Calculated properties

| crystal | symmetry | method | result |
|---|---|---|---|
| Sc4AuSbO | Cmcm | DFT (r2SCAN) | plasma frequency 1.61 eV; rms Fermi velocity 2.38 ×10⁵ m/s; resistivity times mean free path 47.1 ×10⁻¹⁶ Ω m²; lowest plasma frequency 1.09 eV; highest plasma frequency 1.88 eV; resistivity times mean free path along best axis 35.8 ×10⁻¹⁶ Ω m² |
| Na2SrP4O12 | P4/nbm | DFT (r2SCAN) | hole mass (in the ab plane) 3.1 m_e; hole mass (along c) 2.0 m_e |
| tetragonal HfNb2Pd9 | No. 139 | DFT (r2SCAN) | states at the Fermi level 0.36 per eV per atom |
| tetragonal O12ScSr4V3 | No. 139 | r²SCAN+U | elastic constant (C11) 335 GPa; elastic constant (C12) 103 GPa; elastic constant (C13) 103 GPa; elastic constant (C33) 307 GPa; elastic constant (C44) 107 GPa; elastic constant (C66) 109 GPa |
| orthorhombic IrLa5Sb2 | No. 62 | r²SCAN+rVV10 | mean Bader basin volume (La) 26.1 Å³; mean Bader basin volume (Ir) 35.1 Å³; mean Bader basin volume (Sb) 41.2 Å³ |
| tetragonal Al4CuPt3Th2 | No. 115 | DFT (r2SCAN) | nearest neighbours (Pt–Al) 2.48 Å; nearest neighbours (Cu–Al) 2.49 Å; nearest neighbours (Th–Pt) 3.27 Å |
| NpICl3 | P21/m | r²SCAN+rVV10 | hole mass (along b) 1.4 m_e; hole mass (along a) 5.3 m_e; hole mass (normal to the ab plane) 34 m_e |
| tetragonal GaIr2Ti | No. 139 | DFT (r2SCAN) | states at Fermi level with spin-orbit coupling 0.25 per eV per atom |
| triclinic Co2Mn3O24P6Ti | No. 1 | r²SCAN+U | shear modulus 51.0 GPa; Young's modulus 136 GPa; Poisson ratio 0.34; density 3.49 g/cm³; hydrostatic bulk modulus 137 GPa; universal anisotropy index 0.80 |
| tetragonal AlFe5 | No. 123 | DFT (r2SCAN) | magnetic moment 2.11 μB/atom |
| orthorhombic CClNPbS | No. 62 | DFT (r2SCAN) | electron density of states mass 2.0 m_e; effective density of conduction states at 300 K 7.3e+19 per cm³; distance to the next conduction band 0.03 eV; hole mass 1.6 m_e; hole density of states mass 1.8 m_e; effective density of valence states at 300 K 6.1e+19 per cm³ |
| monoclinic AlKO8Pt3 | No. 8 | hybrid DFT (HSE06) | theoretical band gap 2.99 eV |
| monoclinic EuNaPS4 | No. 11 | r²SCAN shifted to the HSE06 gap | refractive index at 589 nm (at 30° from c) 2.17; refractive index at 589 nm (along b) 2.31; refractive index at 589 nm (at 15° from a) 2.32 |
| tetragonal GeTiY | No. 129 | DFT (r2SCAN) | bulk modulus 92 GPa |
| Bi3In4S10 | P-1 | DFT (r2SCAN) | distance to the next valence band 0.00 eV |
| monoclinic RbCm(SO4)2 | No. 13 | DFT (r2SCAN) | net moment 0.00 μB per formula unit |
| orthorhombic Ir2Rh | No. 71 | DFT (r2SCAN) | electrons per atom (filled shells, Rh 4d) 8.2; band centre from the Fermi level (filled shells, Rh 4d) -3.38 eV; electrons per atom (filled shells, Ir 5d) 7.8; band centre from the Fermi level (filled shells, Ir 5d) -3.92 eV |
| CaAl2O(BO3)2 | R-3c | DFT (r2SCAN) | field gradient Vzz (Ca) -2.20 ×10²¹ V/m²; field gradient's asymmetry (Ca) 0.00; quadrupole coupling size (Ca) 2.18 MHz; highest NQR line (Ca) 0.466 MHz; field gradient Vzz (Al) -3.12 ×10²¹ V/m²; field gradient's asymmetry (Al) 0.00 |
| orthorhombic CCo2 | No. 58 | hybrid DFT (HSE06) | sizes of the largest moments within atomic spheres (Co) 1.07 μB |
| W2Ni3Si | P63/mmc | DFT (r2SCAN) | formation energy -0.30 eV/atom |
| C15 Be2Nb | - | DFT (r2SCAN) | states at the Fermi level 0.46 per eV per atom |
| Sr2LaAl9 | R-3m | DFT (r2SCAN) | permittivity at 633 nm (ε1) -11; permittivity at 633 nm (ε2) 28 |
| LaNi2In2 | C2/m | DFT (r2SCAN) | electrons per atom (filled shells, In 5s) 1.1; band centre from the Fermi level (filled shells, In 5s) -6.14 eV; electrons per atom (filled shells, In 5p) 2.2; band centre from the Fermi level (filled shells, In 5p) -2.82 eV |
| K2PuSe3 | C2/m | r²SCAN+rVV10 | nearest neighbours (Pu–Se) 2.84 Å; nearest neighbours (K–Se) 3.14 Å |